Calculated properties

At the PBEsol ΔSCF on r2SCAN geometries level, a Ru atom (bonded to 9 Ru at 2.56 to 2.73 Å and 1 Al at 2.60 Å; in the electrode's outer plane) in a stack of Ru/a-Al$_{2}$O$_{3}$/Ru junction with (0001)-oriented electrodes (remark: atoms' shifts narrowly missed their lab check; one small model of the interface; the stack has a lower, rebuilt form) shows a difference of the Ru 3d binding energy from that of gaseous RuO4 (the solid's counted from the Fermi level, and the gas's from the vacuum level) of -15.03 eV, a core-level Ru 3d binding-energy shift (relative to the mean line inside the electrode) of -0.45 eV, an initial-state part of the Ru 3d shift (relative to the mean line inside the electrode) of -0.41 eV and a final-state (screening) part of the Ru 3d shift (relative to the mean line inside the electrode) of -0.04 eV.